DFT results

tetragonal YFe₂Si₂ [I4/mmm]
functional: LDA (VWN)
density of states within about 0.2 eV of the Fermi level: 0.861 states/eV per atom